First-principles data

freestanding ZrO2 membrane with (100) faces and 5 cation layers, derived from the antipolar orthorhombic Pbca polymorph, hkl relative to a 10.1 Å × 5.3 Å × 5.1 Å cell, unpassivated / one-shot HSE06 on r²SCAN+rVV10 orbitals and geometries (remark: not checked against measurements; it may have no barrier to the lower form; only metastable; the k-mesh can miss a band edge) / ionisation potential referenced to the higher of the two faces' vacuum levels: 8.13 eV / ionization energy of the surface with the lower vacuum level: 8.06 eV / electron affinity (E_vac − EC), higher-E_vac face: 3.15 eV / electron affinity (EA) on the lower-vacuum-level side: 3.08 eV / calculated band gap (counting any surface states): 5.0 eV